At the PET-MAD-S 1.6 (machine-learned potential) level, GeSi4C5 (space group Imm2) shows a frequency of the lowest Γ-point optical mode (negative values denote imaginary frequencies) of 189.2 cm⁻¹.
According to DFT-LDA, GaAl2As3 (space group P3m1) has a frequency of the lowest Γ-point optical mode (negative values denote imaginary frequencies) of 61.20 cm⁻¹.
At the DFT-LDA level, MgCuAsBr (space group P4/mmm) shows a frequency of the lowest Γ-point optical mode (negative values denote imaginary frequencies) of 31.69 cm⁻¹.
According to r2SCAN meta-GGA, Y2GaAlN4 (space group P2/m) has a frequency of the lowest Γ-point optical mode (negative values denote imaginary frequencies) of 48.45 cm⁻¹.
According to rev-vdW-DF2, ZrSe2 (space group Fm-3m) has a frequency of the lowest Γ-point optical mode (negative values denote imaginary frequencies) of 119.6 cm⁻¹.
According to r2SCAN+rVV10, wurtzite InAs (space group P63mc) has a frequency of the lowest Γ-point optical mode (negative values denote imaginary frequencies) of 39.59 cm⁻¹.
At the DFT (PBE) level, 2H-AgGaO2 (space group P63/mmc) shows a frequency of the lowest Γ-point optical mode (negative values denote imaginary frequencies) of 38.05 cm⁻¹.
At the PET-MAD-S 1.6 (machine-learned potential) level, TaNb3P4 (space group Cmmm) (remark: doubtful: it relaxed to a cell whose proportions differ from the given one's by over 8%) shows a frequency of the lowest Γ-point optical mode (negative values denote imaginary frequencies) of -198.8 cm⁻¹.